{"compound": "SiO2 on (001) silicon (model 3)", "system": "Si atom (bonded to 4 Si at 2.39 to 2.55 Å; 0.8 Å from the defect's centre; 4.2 Å into the Si from the interface) at a Si vacancy (charge -1; spin moment 1 μB; 4.8 Å into the Si from the interface) in a stack", "method": "HSE06 ΔSCF", "remark": "atoms' shifts narrowly missed their lab check; one small model of the interface; the mean of any spin-split line; atoms move off their sites; the frozen core made Si's shifts 12% too large in test molecules", "defect-induced shift in the Si 2p binding energy of the same atom [eV]": 0.29}